Relaxed structures from a DFT study of interstitial H near the interface of pseudomorphic In0.5Ga0.5As on InP(001)

They can include metastable forms and reference structures, such as a clean host or a free molecule. Learned potentials proposed many of the starting structures, and made any amorphous part.

A periodic cell (As56Ga24HIn72P40, net moment 1 μB), relaxed in r2SCAN:
193
Lattice="11.8138 0 0 0 11.8138 0 0 0 35.5036" pbc="T T T"
As 4.38 1.565 0.771
As 10.289 1.566 0.772
As 1.54 4.33 0.773
As 7.447 4.332 0.77
As 4.383 7.473 0.773
As 10.287 7.472 0.771
As 1.54 10.239 0.771
As 7.446 10.238 0.772
Ga 2.96 2.949 2.243
Ga 8.867 2.951 2.242
In 0.006 5.903 2.206
In 5.914 5.902 2.208
Ga 2.96 8.857 2.243
Ga 8.866 8.857 2.243
In 0.007 11.81 2.207
In 5.913 11.81 2.206
As 1.605 1.459 3.686
As 7.512 1.459 3.685
As 4.307 4.447 3.686
As 10.214 4.448 3.686
As 1.605 7.366 3.686
As 7.512 7.366 3.686
As 4.307 10.355 3.686
As 10.214 10.355 3.686
In 0.002 2.954 5.133
In 5.908 2.953 5.133
In 0.001 8.861 5.133
In 5.908 8.86 5.133
Ga 2.955 0.002 5.16
Ga 8.862 0.001 5.161
Ga 2.955 5.908 5.162
Ga 8.861 5.908 5.16
As 4.315 1.482 6.61
As 10.223 1.482 6.611
As 1.586 4.434 6.61
As 7.493 4.435 6.609
As 4.316 7.389 6.611
As 10.221 7.389 6.609
As 1.586 10.343 6.608
As 7.493 10.34 6.61
In 5.902 0.004 8.082
In 11.811 0.005 8.083
Ga 2.95 2.959 8.065
Ga 8.857 2.961 8.063
In 5.904 5.911 8.083
In 11.807 5.911 8.08
Ga 2.949 8.87 8.062
Ga 8.856 8.865 8.065
As 1.59 1.494 9.537
As 7.495 1.495 9.53
As 4.303 4.431 9.536
As 10.208 4.432 9.537
As 1.584 7.406 9.527
As 7.496 7.4 9.537
As 4.301 10.339 9.537
As 10.21 10.338 9.535
Ga 2.945 0.012 10.993
Ga 8.851 0.011 10.982
In 5.899 2.961 11.007
In 11.805 2.964 11.009
Ga 2.938 5.924 10.976
Ga 8.85 5.916 10.993
In 5.896 8.869 11.009
In 11.804 8.87 11.011
As 4.308 1.475 12.465
As 10.21 1.472 12.457
As 1.575 4.473 12.452
As 7.482 4.456 12.464
As 4.294 7.381 12.453
As 10.212 7.381 12.465
As 1.575 10.367 12.465
As 7.482 10.371 12.455
Ga 2.941 2.986 13.88
Ga 8.848 2.962 13.895
In 5.873 5.914 13.944
Ga 2.939 8.875 13.897
Ga 8.841 8.879 13.888
In 5.897 0.012 13.961
In 11.796 0.016 13.957
In 11.799 5.92 13.963
As 7.493 1.526 15.394
As 1.58 1.557 15.361
As 4.29 4.409 15.399
As 10.194 4.408 15.387
As 1.589 7.431 15.396
As 7.463 7.438 15.359
As 4.29 10.319 15.389
As 10.19 10.321 15.386
Ga 8.843 0.015 16.821
Ga 2.939 0.059 16.77
Ga 2.938 5.923 16.825
Ga 8.802 5.92 16.769
In 5.893 2.965 16.906
In 11.802 2.975 16.898
In 5.886 8.87 16.896
In 11.793 8.878 16.888
As 10.188 7.304 18.243
As 1.51 10.529 18.238
As 4.347 1.383 18.312
As 10.255 1.397 18.311
As 1.541 4.54 18.331
As 7.436 4.551 18.311
As 4.352 7.287 18.33
As 7.429 10.45 18.31
In 11.691 5.896 19.82
In 2.96 8.991 19.756
In 5.892 0.008 19.928
In 11.795 0.021 19.922
In 2.949 2.949 19.895
In 8.847 2.969 19.876
In 5.904 5.91 19.945
In 8.839 8.873 19.87
P 1.118 7.763 21.023
P 1.47 1.49 21.39
P 7.381 1.494 21.375
P 4.502 4.337 21.385
P 10.349 4.405 21.39
P 7.384 7.404 21.389
P 4.434 10.304 21.386
P 10.288 10.365 21.368
H 2.029 6.874 21.817
In 8.838 0.02 22.854
In 0.012 2.944 22.898
In 5.945 2.913 22.909
In 8.864 5.901 22.855
In 5.912 8.845 22.896
In 11.723 8.951 22.908
In 2.958 11.807 22.853
In 3.132 5.72 23.03
P 10.349 7.36 24.349
P 4.438 1.446 24.359
P 10.342 1.456 24.352
P 1.491 4.36 24.423
P 7.411 4.423 24.36
P 4.498 7.362 24.421
P 1.498 10.326 24.35
P 7.398 10.331 24.351
In 8.883 2.94 25.84
In 0.022 5.893 25.844
In 2.967 8.836 25.843
In 8.872 8.844 25.833
In 0.015 11.8 25.834
In 5.919 11.79 25.84
In 2.971 2.888 25.885
In 5.97 5.889 25.885
P 1.483 1.427 27.347
P 7.396 1.461 27.307
P 4.453 4.407 27.316
P 10.357 4.418 27.317
P 1.49 7.368 27.318
P 7.43 7.374 27.346
P 4.443 10.318 27.316
P 10.352 10.322 27.305
In 0.014 2.937 28.794
In 5.926 2.934 28.796
In 2.974 5.887 28.792
In 8.896 5.889 28.815
In 0.011 8.849 28.791
In 5.924 8.846 28.794
In 2.971 11.777 28.815
In 8.875 11.799 28.787
P 4.441 1.468 30.27
P 10.342 1.47 30.265
P 1.498 4.407 30.265
P 7.407 4.406 30.269
P 4.439 7.376 30.265
P 10.358 7.382 30.28
P 1.492 10.302 30.28
P 7.405 10.318 30.265
In 0.024 5.893 31.729
In 5.922 5.892 31.722
In 0.011 11.801 31.723
In 5.924 11.801 31.726
In 2.969 2.939 31.763
In 8.874 2.937 31.767
In 2.968 8.838 31.771
In 8.874 8.85 31.765
P 1.482 1.443 33.216
P 7.389 1.442 33.223
P 4.448 4.443 33.218
P 10.356 4.443 33.217
P 1.486 7.345 33.229
P 7.389 7.35 33.217
P 4.448 10.349 33.217
P 10.354 10.352 33.221
In 0.011 2.944 34.669
In 5.918 2.944 34.67
In 2.969 5.894 34.729
In 8.872 5.898 34.721
In 0.011 8.851 34.67
In 5.918 8.851 34.669
In 2.965 11.804 34.721
In 8.872 11.805 34.727

A periodic cell (As56Ga24HIn72P40, net moment 1 μB), relaxed in r2SCAN:
193
Lattice="11.8138 0 0 0 11.8138 0 0 0 35.5036" pbc="T T T"
As 4.374 1.57 0.765
As 10.28 1.571 0.765
As 1.532 4.335 0.765
As 7.44 4.336 0.764
As 4.374 7.477 0.765
As 10.281 7.477 0.765
As 1.533 10.242 0.764
As 7.44 10.243 0.765
In 0 -0.001 2.199
In 5.906 0 2.2
Ga 2.953 2.953 2.237
Ga 8.859 2.953 2.236
In 5.906 5.906 2.199
In 11.812 5.906 2.2
Ga 2.953 8.86 2.236
Ga 8.86 8.86 2.237
As 1.601 1.458 3.682
As 7.507 1.459 3.682
As 4.303 4.448 3.682
As 10.209 4.449 3.683
As 1.6 7.366 3.682
As 7.508 7.365 3.682
As 4.303 10.356 3.682
As 10.21 10.355 3.682
In 5.905 2.954 5.131
In 11.812 2.953 5.129
In 5.905 8.861 5.129
In 11.812 8.86 5.13
Ga 2.951 0 5.16
Ga 8.858 0 5.158
Ga 2.951 5.907 5.157
Ga 8.858 5.907 5.16
As 4.316 1.48 6.611
As 10.222 1.48 6.608
As 1.585 4.429 6.609
As 7.491 4.431 6.612
As 4.316 7.386 6.606
As 10.223 7.387 6.611
As 1.586 10.335 6.611
As 7.492 10.337 6.609
In 5.904 0.001 8.083
In 11.809 0.001 8.082
Ga 2.949 2.954 8.068
Ga 8.857 2.954 8.067
In 5.9 5.91 8.085
In 11.81 5.907 8.083
Ga 2.953 8.858 8.067
Ga 8.857 8.862 8.068
As 1.59 1.485 9.537
As 7.5 1.485 9.539
As 4.303 4.426 9.54
As 10.213 4.424 9.538
As 1.595 7.389 9.537
As 7.496 7.395 9.539
As 4.31 10.328 9.537
As 10.212 10.334 9.539
Ga 8.856 0.003 11.003
In 5.905 2.959 11.011
In 11.808 2.954 11.016
Ga 2.944 5.904 11.004
Ga 8.852 5.907 10.994
In 0 8.863 11.008
In 5.91 8.869 11.023
Ga 2.948 11.81 10.991
As 4.314 1.459 12.452
As 10.221 1.464 12.475
As 1.575 4.442 12.478
As 7.494 4.445 12.47
As 4.316 7.371 12.464
As 10.22 7.373 12.454
As 1.58 10.358 12.465
As 7.496 10.363 12.483
Ga 2.945 2.93 13.901
Ga 8.855 2.954 13.922
Ga 2.948 8.861 13.901
Ga 8.875 8.864 13.911
In 5.903 0.025 13.977
In 11.807 0.001 13.979
In 5.902 5.91 13.968
In 11.78 5.903 13.969
As 1.597 1.498 15.411
As 7.5 1.528 15.423
As 4.306 4.369 15.369
As 10.191 4.398 15.42
As 1.571 7.423 15.369
As 7.527 7.41 15.381
As 4.291 10.325 15.38
As 10.221 10.305 15.418
Ga 8.86 0.007 16.849
Ga 2.932 5.884 16.756
In 5.928 8.884 16.848
In 11.811 2.956 16.916
Ga 8.813 5.888 16.88
In 0.042 8.889 16.941
Ga 2.928 11.784 16.869
In 5.929 3.014 16.952
As 4.359 7.277 18.149
As 4.373 1.38 18.293
As 10.265 1.389 18.335
As 1.551 4.537 18.311
As 10.28 7.287 18.294
As 7.446 10.433 18.323
As 7.338 4.655 18.427
As 1.631 10.361 18.404
In 5.91 0.027 19.931
In 2.949 2.924 19.871
In 8.817 3.002 19.877
In 11.794 5.901 19.924
In 8.895 8.863 19.878
In 0.028 11.791 19.922
In 3.131 8.673 20.049
In 5.654 6.15 20.181
H 4.433 7.372 21.151
P 1.461 1.495 21.383
P 7.398 1.498 21.385
P 4.409 4.313 21.42
P 10.351 4.389 21.384
P 1.411 7.375 21.41
P 7.477 7.428 21.422
P 10.354 10.326 21.384
P 4.462 10.378 21.41
In 2.974 5.909 22.828
In 2.954 0.025 22.863
In 5.921 2.918 22.909
In 0.011 2.953 22.9
In 8.905 5.896 22.87
In 5.91 8.847 22.865
In 11.797 8.864 22.903
In 8.866 11.808 22.858
P 10.337 1.467 24.348
P 7.397 4.435 24.343
P 4.433 7.374 24.347
P 1.489 10.343 24.343
P 7.391 10.34 24.348
P 4.429 1.464 24.376
P 1.49 4.44 24.351
P 10.344 7.375 24.376
In 2.951 2.96 25.834
In 8.864 2.952 25.827
In 0.016 5.897 25.838
In 5.91 5.907 25.824
In 2.963 8.854 25.823
In 8.857 8.865 25.832
In 0.006 11.809 25.827
In 5.918 11.801 25.836
P 1.479 1.472 27.305
P 7.388 1.475 27.306
P 4.439 4.43 27.305
P 10.341 4.426 27.306
P 1.485 7.383 27.307
P 7.386 7.379 27.305
P 4.435 10.331 27.307
P 10.345 10.336 27.305
In 0.002 2.948 28.78
In 5.911 2.951 28.779
In 2.962 5.907 28.783
In 8.864 5.904 28.781
In 0.005 8.857 28.779
In 5.909 8.854 28.781
In 2.957 11.81 28.781
In 8.866 11.812 28.781
P 4.428 1.482 30.256
P 10.335 1.482 30.259
P 1.486 4.42 30.254
P 7.392 4.42 30.257
P 4.429 7.389 30.262
P 10.335 7.389 30.255
P 1.486 10.326 30.258
P 7.393 10.326 30.254
In 0.003 5.904 31.709
In 5.911 5.903 31.713
In 0.003 11.811 31.712
In 5.91 11.811 31.709
In 2.956 2.951 31.751
In 8.863 2.951 31.753
In 2.956 8.858 31.754
In 8.863 8.858 31.751
P 1.473 1.452 33.209
P 7.379 1.451 33.209
P 4.437 4.451 33.21
P 10.345 4.453 33.209
P 1.472 7.357 33.21
P 7.38 7.359 33.21
P 4.439 10.36 33.21
P 10.345 10.359 33.21
In 0.001 2.952 34.66
In 5.908 2.951 34.66
In 2.954 5.905 34.714
In 8.862 5.905 34.713
In 0.001 8.858 34.66
In 5.908 8.859 34.66
In 2.955 11.813 34.713
In 8.861 11.812 34.713

A periodic cell (As56Ga24HIn72P40, net moment 1 μB), relaxed in r2SCAN:
193
Lattice="11.8138 0 0 0 11.8138 0 0 0 35.5036" pbc="T T T"
As 4.376 1.565 0.775
As 10.282 1.565 0.775
As 1.534 4.331 0.775
As 7.441 4.331 0.775
As 4.376 7.472 0.775
As 10.282 7.472 0.775
As 1.534 10.238 0.775
As 7.441 10.238 0.775
Ga 2.954 2.947 2.246
Ga 8.861 2.947 2.247
In 0.001 5.9 2.211
In 5.908 5.9 2.211
Ga 2.954 8.854 2.247
Ga 8.861 8.854 2.246
In 0 11.807 2.211
In 5.907 11.807 2.211
As 1.603 1.453 3.688
As 7.51 1.452 3.689
As 4.305 4.44 3.688
As 10.212 4.441 3.69
As 1.603 7.359 3.689
As 7.511 7.359 3.688
As 4.305 10.348 3.689
As 10.212 10.347 3.689
In 0.001 2.946 5.138
In 5.907 2.946 5.138
In 0 8.852 5.137
In 5.909 8.853 5.137
Ga 2.954 5.898 5.164
Ga 8.861 5.9 5.165
Ga 2.953 11.808 5.164
Ga 8.861 11.806 5.165
As 4.318 1.47 6.615
As 10.226 1.468 6.612
As 1.59 4.421 6.614
As 7.495 4.422 6.612
As 4.321 7.374 6.61
As 10.226 7.377 6.615
As 1.588 10.33 6.611
As 7.497 10.328 6.614
Ga 2.954 2.946 8.071
Ga 8.861 2.945 8.065
In 0.001 5.898 8.088
In 5.908 5.899 8.087
Ga 2.956 8.853 8.06
Ga 8.861 8.852 8.071
In 0 11.805 8.087
In 5.907 11.805 8.086
As 1.597 1.475 9.54
As 7.504 1.477 9.536
As 4.312 4.415 9.542
As 10.216 4.411 9.537
As 1.6 7.388 9.532
As 7.504 7.382 9.541
As 4.311 10.315 9.535
As 10.217 10.322 9.542
In 5.91 2.942 11.013
In 11.811 2.943 11.012
Ga 2.955 5.908 10.987
Ga 8.861 5.894 10.992
In 0.006 8.852 11.011
In 5.907 8.852 11.013
Ga 2.957 11.8 10.988
Ga 8.857 11.807 10.994
As 1.587 4.45 12.45
As 4.324 1.439 12.457
As 10.221 1.452 12.468
As 7.498 4.435 12.468
As 4.321 7.359 12.47
As 10.231 7.356 12.457
As 1.592 10.345 12.467
As 7.491 10.348 12.466
Ga 8.857 2.941 13.907
Ga 2.962 2.956 13.858
Ga 2.965 8.861 13.902
Ga 8.871 8.856 13.881
In 5.911 5.896 13.966
In 11.811 5.894 13.961
In 5.906 11.801 13.976
In 11.811 11.804 13.961
As 1.592 1.546 15.351
As 7.512 1.497 15.409
As 4.31 4.364 15.375
As 10.211 4.386 15.4
As 1.608 7.402 15.385
As 7.534 7.407 15.375
As 4.301 10.299 15.414
As 10.211 10.29 15.39
Ga 2.919 0.046 16.782
Ga 2.944 5.863 16.788
Ga 8.859 5.896 16.821
Ga 8.869 11.796 16.834
In 5.905 2.942 16.911
In 11.806 2.937 16.901
In 5.924 8.824 16.89
In 11.812 8.831 16.88
As 4.367 1.357 18.328
As 10.27 1.365 18.334
As 1.544 4.509 18.319
As 7.452 4.524 18.326
As 4.384 7.183 18.28
As 10.265 7.278 18.32
As 7.451 10.43 18.323
As 1.465 10.506 18.253
In 3.621 9.478 19.259
In 2.967 2.945 19.883
In 8.873 2.96 19.879
In 11.773 5.85 19.895
In 8.866 8.864 19.884
In 0 0.017 19.965
In 5.948 0.025 19.965
In 5.925 5.896 19.953
H 2.145 8.07 20.752
P 1.48 1.51 21.406
P 7.412 1.524 21.412
P 4.45 4.392 21.4
P 10.337 4.396 21.41
P 7.387 7.41 21.396
P 10.346 10.313 21.401
P 4.476 10.369 21.48
P 1.329 7.242 21.561
In 2.948 0.028 22.896
In 8.868 0.003 22.871
In 5.919 2.949 22.914
In 0.003 2.95 22.91
In 3.003 5.842 22.925
In 8.859 5.907 22.865
In 5.93 8.854 22.917
In 11.766 8.893 22.964
P 4.431 1.484 24.384
P 10.339 1.467 24.369
P 1.481 4.416 24.391
P 7.394 4.441 24.367
P 4.439 7.375 24.371
P 10.314 7.367 24.388
P 7.405 10.344 24.373
P 1.484 10.351 24.377
In 8.864 2.952 25.843
In 2.957 8.857 25.846
In 5.912 11.811 25.844
In -0.001 0.002 25.858
In 2.962 2.95 25.873
In 0.002 5.904 25.855
In 5.916 5.903 25.855
In 8.859 8.863 25.865
P 1.478 1.47 27.332
P 7.386 1.475 27.318
P 4.438 4.435 27.333
P 10.34 4.426 27.322
P 1.48 7.383 27.321
P 7.383 7.382 27.331
P 4.436 10.334 27.317
P 10.342 10.337 27.331
In 8.861 0.001 28.802
In 5.913 2.95 28.8
In 0.002 2.951 28.802
In 2.956 5.91 28.805
In 8.864 5.903 28.802
In 0.006 8.858 28.802
In 5.905 8.859 28.802
In 2.958 11.806 28.803
P 4.429 1.481 30.271
P 10.333 1.483 30.274
P 1.485 4.421 30.272
P 7.393 4.418 30.273
P 4.426 7.392 30.277
P 10.335 7.388 30.272
P 1.487 10.324 30.276
P 7.39 10.327 30.272
In 0.002 5.903 31.729
In 5.909 5.903 31.728
In 0.002 11.81 31.728
In 5.908 11.81 31.73
In 2.956 2.95 31.767
In 8.863 2.95 31.772
In 2.955 8.858 31.776
In 8.862 8.857 31.768
P 1.473 1.449 33.221
P 7.379 1.449 33.223
P 4.438 4.45 33.221
P 10.345 4.45 33.224
P 1.472 7.355 33.224
P 7.38 7.356 33.221
P 4.439 10.358 33.225
P 10.345 10.357 33.221
In 0.002 2.948 34.674
In 5.908 2.949 34.674
In 2.955 5.901 34.728
In 8.861 5.903 34.728
In 0 8.856 34.675
In 5.909 8.855 34.675
In 2.954 11.81 34.729
In 8.862 11.809 34.728

A periodic cell (As56Ga24HIn72P40, net moment 1 μB), relaxed in r2SCAN:
193
Lattice="11.8138 0 0 0 11.8138 0 0 0 35.5036" pbc="T T T"
As 4.378 1.567 0.772
As 10.286 1.567 0.773
As 1.538 4.333 0.771
As 7.444 4.333 0.772
As 4.38 7.474 0.773
As 10.285 7.474 0.772
As 1.538 10.241 0.773
As 7.444 10.239 0.771
Ga 2.954 2.947 2.243
Ga 8.861 2.947 2.243
In 0 5.899 2.207
In 5.907 5.899 2.208
Ga 2.954 8.854 2.244
Ga 8.861 8.854 2.243
In 0 11.806 2.208
In 5.907 11.806 2.207
As 1.602 1.452 3.685
As 7.508 1.452 3.686
As 4.303 4.44 3.687
As 10.21 4.44 3.686
As 1.601 7.358 3.686
As 7.507 7.359 3.684
As 4.304 10.347 3.686
As 10.21 10.347 3.687
In 5.902 2.942 5.134
In 11.809 2.941 5.132
In 5.902 8.848 5.134
In 11.809 8.849 5.135
Ga 2.949 5.896 5.162
Ga 8.854 5.897 5.159
Ga 2.949 11.804 5.16
Ga 8.856 11.803 5.162
As 4.311 1.466 6.609
As 10.22 1.466 6.611
As 1.582 4.416 6.608
As 7.489 4.42 6.609
As 4.313 7.373 6.611
As 10.215 7.372 6.607
As 1.582 10.326 6.609
As 7.489 10.324 6.609
Ga 2.944 2.938 8.064
Ga 8.851 2.941 8.064
In 5.896 5.892 8.085
In 11.799 5.889 8.075
Ga 2.943 8.848 8.064
Ga 8.85 8.845 8.065
In 5.896 11.798 8.08
In 11.805 11.798 8.085
As 1.587 1.47 9.538
As 7.492 1.47 9.53
As 4.297 4.405 9.535
As 10.206 4.407 9.538
As 1.578 7.374 9.524
As 7.492 7.377 9.538
As 4.3 10.315 9.536
As 10.206 10.312 9.535
In 5.894 2.933 11.005
In 11.8 2.935 11.012
Ga 2.929 5.89 10.978
Ga 8.846 5.889 10.992
In 5.893 8.844 11.011
In 11.799 8.836 11.004
Ga 2.943 11.797 10.992
Ga 8.846 11.798 10.983
As 4.285 7.352 12.447
As 4.309 1.443 12.466
As 10.209 1.437 12.46
As 1.575 4.429 12.465
As 7.479 4.425 12.461
As 10.209 7.351 12.466
As 1.577 10.326 12.455
As 7.481 10.343 12.46
Ga 2.938 2.933 13.897
Ga 8.844 2.928 13.892
In 5.865 5.885 13.928
Ga 2.94 8.843 13.898
Ga 8.84 8.847 13.891
In 11.797 11.78 13.944
In 11.794 5.883 13.961
In 5.894 11.795 13.967
As 7.446 7.409 15.348
As 1.593 1.464 15.371
As 7.497 1.49 15.4
As 4.289 4.38 15.392
As 10.188 4.37 15.386
As 1.585 7.397 15.39
As 4.291 10.283 15.399
As 10.201 10.28 15.392
Ga 2.933 5.891 16.814
Ga 8.788 5.892 16.754
Ga 2.941 11.794 16.821
Ga 8.853 11.789 16.821
In 5.888 2.936 16.898
In 11.799 2.903 16.858
In 5.892 8.841 16.9
In 11.8 8.83 16.899
As 10.172 7.266 18.24
As 4.352 1.358 18.323
As 10.262 1.353 18.317
As 1.539 4.462 18.274
As 7.434 4.515 18.31
As 4.348 7.262 18.326
As 1.528 10.419 18.321
As 7.446 10.418 18.32
In 11.603 5.716 19.735
In 5.941 0.024 19.922
In 2.947 2.937 19.889
In 8.827 2.916 19.869
In 5.907 5.896 19.929
In 8.854 8.841 19.887
In 3.059 8.954 19.867
In 11.812 11.805 19.934
H 0.927 6.915 20.864
P 1.474 1.482 21.393
P 7.384 1.489 21.412
P 10.288 4.337 21.406
P 4.442 4.395 21.392
P 7.373 7.395 21.392
P 10.353 10.295 21.39
P 4.508 10.367 21.408
P 1.825 7.73 21.738
In 8.864 5.905 22.849
In 2.978 0.011 22.866
In 0.013 2.941 22.892
In 5.923 2.955 22.904
In 5.933 8.866 22.908
In 8.88 11.809 22.86
In 3.072 5.878 22.963
In 11.812 8.962 23.006
P 4.443 1.48 24.366
P 10.349 1.468 24.362
P 1.493 4.433 24.354
P 7.406 4.443 24.362
P 4.503 7.39 24.424
P 10.345 7.372 24.351
P 7.416 10.347 24.365
P 1.516 10.414 24.426
In 5.928 0.005 25.84
In 2.97 2.961 25.847
In 8.878 2.956 25.834
In 0.018 5.911 25.838
In 8.884 8.862 25.845
In 0.019 0.048 25.886
In 5.969 5.912 25.885
In 2.978 8.87 25.855
P 1.501 1.508 27.349
P 7.401 1.482 27.313
P 4.453 4.437 27.319
P 10.356 4.434 27.312
P 1.492 7.386 27.312
P 7.428 7.396 27.347
P 4.457 10.347 27.324
P 10.359 10.345 27.319
In 2.975 0.006 28.804
In 8.875 0.003 28.795
In 0.013 2.974 28.811
In 5.923 2.954 28.794
In 2.971 5.911 28.794
In 8.895 5.906 28.811
In 0.018 8.864 28.794
In 5.928 8.868 28.802
P 4.444 1.49 30.274
P 10.344 1.489 30.267
P 1.5 4.436 30.277
P 7.406 4.423 30.267
P 4.44 7.396 30.267
P 10.357 7.397 30.277
P 1.499 10.332 30.267
P 7.407 10.336 30.274
In 0.012 0.001 31.722
In 5.921 0.002 31.73
In 0.018 5.913 31.737
In 5.92 5.906 31.722
In 2.966 2.956 31.768
In 8.871 2.953 31.768
In 2.967 8.861 31.766
In 8.874 8.861 31.768
P 1.481 1.453 33.217
P 7.389 1.454 33.223
P 4.448 4.456 33.22
P 10.354 4.454 33.219
P 1.486 7.365 33.226
P 7.388 7.36 33.217
P 4.447 10.361 33.22
P 10.355 10.363 33.22
In 0.006 2.949 34.67
In 5.913 2.951 34.672
In 2.963 5.904 34.727
In 8.866 5.903 34.724
In 0.007 8.86 34.674
In 5.914 8.856 34.67
In 2.959 11.811 34.724
In 8.868 11.81 34.726

A periodic cell (As56Ga24HIn72P40, charge -1), relaxed in r2SCAN:
193
Lattice="11.8138 0 0 0 11.8138 0 0 0 35.5036" pbc="T T T"
As 4.384 1.559 0.771
As 10.292 1.56 0.772
As 1.544 4.323 0.772
As 7.451 4.325 0.771
As 4.386 7.466 0.773
As 10.291 7.466 0.771
As 1.544 10.232 0.771
As 7.45 10.231 0.772
Ga 2.964 2.942 2.243
Ga 8.871 2.943 2.242
In 0.01 5.896 2.206
In 5.918 5.895 2.206
Ga 2.964 8.85 2.243
Ga 8.87 8.85 2.243
In 0.01 11.802 2.206
In 5.917 11.803 2.206
As 1.61 1.45 3.688
As 7.518 1.45 3.689
As 4.313 4.439 3.689
As 10.22 4.439 3.689
As 1.611 7.357 3.689
As 7.517 7.357 3.688
As 4.313 10.346 3.689
As 10.22 10.346 3.689
In 0.008 2.945 5.138
In 5.915 2.945 5.139
In 0.008 8.852 5.139
In 5.915 8.852 5.138
Ga 2.961 5.899 5.166
Ga 8.868 5.899 5.165
Ga 2.961 11.807 5.165
Ga 8.868 11.806 5.166
As 4.324 1.471 6.616
As 10.232 1.472 6.617
As 1.594 4.423 6.617
As 7.501 4.424 6.615
As 4.325 7.379 6.617
As 10.229 7.378 6.615
As 1.594 10.332 6.614
As 7.501 10.33 6.617
Ga 2.959 2.948 8.075
Ga 8.866 2.95 8.074
In 0.002 5.901 8.091
In 5.913 5.902 8.094
Ga 2.958 8.859 8.072
Ga 8.866 8.854 8.075
In 0.007 11.809 8.094
In 5.911 11.807 8.093
As 1.601 1.483 9.547
As 7.507 1.482 9.541
As 4.314 4.419 9.544
As 10.22 4.419 9.547
As 1.595 7.394 9.537
As 7.507 7.389 9.547
As 4.312 10.326 9.547
As 10.222 10.324 9.544
Ga 2.957 -0.001 11.008
In 5.912 2.949 11.023
In 0.004 2.952 11.027
Ga 2.951 5.911 10.991
Ga 8.863 5.904 11.008
In 0.003 8.858 11.028
In 5.909 8.857 11.026
Ga 8.864 11.812 10.998
As 4.321 1.462 12.477
As 10.226 1.455 12.47
As 7.496 4.444 12.476
As 1.589 4.46 12.466
As 4.308 7.366 12.466
As 10.227 7.366 12.478
As 1.59 10.354 12.479
As 7.498 10.358 12.468
Ga 8.864 2.948 13.912
Ga 2.957 2.974 13.902
Ga 2.954 8.859 13.919
Ga 8.858 8.864 13.91
In 11.811 -0.001 13.981
In 0.003 5.909 13.987
In 5.887 5.899 13.966
In 5.912 11.812 13.979
As 1.597 1.542 15.376
As 7.507 1.515 15.406
As 4.303 4.396 15.418
As 10.209 4.392 15.4
As 1.601 7.423 15.416
As 7.479 7.423 15.373
As 4.307 10.306 15.402
As 10.209 10.302 15.406
Ga 2.953 0.041 16.795
Ga 8.859 0.002 16.839
Ga 8.821 5.909 16.794
In 0.005 2.96 16.922
In 5.91 2.952 16.933
Ga 2.95 5.914 16.853
In 5.905 8.857 16.919
In 11.81 8.865 16.936
As 4.367 1.363 18.326
As 10.275 1.375 18.326
As 1.576 4.503 18.346
As 7.459 4.533 18.326
As 4.394 7.255 18.345
As 10.215 7.258 18.268
As 7.455 10.434 18.327
As 1.559 10.502 18.268
In 3.026 8.936 19.815
In 3.014 2.949 19.938
In 8.864 2.947 19.899
In 11.744 5.833 19.872
In 8.866 8.849 19.895
In 0.007 11.813 19.946
In 5.917 11.808 19.949
In 5.909 5.85 19.987
H 0.107 8.759 20.059
P 0.969 7.906 20.887
P 1.479 1.495 21.399
P 7.361 1.517 21.398
P 4.427 4.415 21.449
P 10.36 4.375 21.418
P 7.382 7.398 21.399
P 4.467 10.296 21.415
P 10.275 10.383 21.394
In 2.72 6.143 22.596
In 8.823 0.038 22.868
In 5.894 2.967 22.901
In 8.871 5.9 22.856
In 11.73 8.945 22.947
In 2.961 11.802 22.854
In 0.052 2.959 22.953
In 5.902 8.81 22.951
P 1.566 4.449 24.337
P 4.414 7.294 24.337
P 4.438 1.448 24.36
P 10.347 1.456 24.363
P 7.411 4.425 24.361
P 10.354 7.347 24.369
P 1.512 10.323 24.369
P 7.402 10.331 24.362
In 2.95 2.94 25.824
In 8.884 2.946 25.835
In 0.055 5.85 25.812
In 5.92 5.911 25.824
In 3.011 8.805 25.812
In 8.873 8.839 25.837
In 0.022 11.8 25.837
In 5.914 11.791 25.836
P 1.496 1.449 27.328
P 7.397 1.462 27.308
P 4.453 4.409 27.304
P 10.361 4.421 27.316
P 1.493 7.366 27.302
P 7.41 7.363 27.327
P 4.441 10.315 27.317
P 10.357 10.319 27.31
In 0.017 2.934 28.78
In 5.92 2.94 28.779
In 2.973 5.887 28.769
In 8.888 5.893 28.792
In 0.022 8.838 28.776
In 5.926 8.843 28.78
In 2.967 11.786 28.792
In 8.875 11.799 28.778
P 4.441 1.467 30.264
P 10.345 1.468 30.264
P 1.501 4.407 30.261
P 7.407 4.405 30.264
P 4.439 7.373 30.261
P 10.356 7.379 30.273
P 1.495 10.304 30.272
P 7.406 10.315 30.264
In 0.022 5.89 31.716
In 5.922 5.89 31.711
In 0.013 11.796 31.713
In 5.923 11.799 31.714
In 2.969 2.938 31.752
In 8.874 2.937 31.755
In 2.97 8.837 31.757
In 8.877 8.847 31.755
P 1.484 1.439 33.215
P 7.391 1.438 33.219
P 4.45 4.439 33.217
P 10.358 4.439 33.216
P 1.487 7.342 33.224
P 7.391 7.346 33.215
P 4.45 10.345 33.216
P 10.356 10.348 33.22
In 0.013 2.939 34.664
In 5.92 2.94 34.665
In 2.969 5.89 34.721
In 8.874 5.893 34.715
In 0.013 8.846 34.665
In 5.92 8.846 34.664
In 2.966 11.8 34.715
In 8.873 11.8 34.72
